{"formula": "LuGa3", "sg": "I4/mmm", "xc": "PET-OMat-S (machine-learned potential)", "B0 [GPa]": 66}